At the r²SCAN+rVV10 level, orthorhombic Sr4BiSbO (Cmcm) shows a stiffness coefficient c44 of 25.9 GPa, a stiffness coefficient c55 of 36.1 GPa and a stiffness coefficient c66 of 26.1 GPa.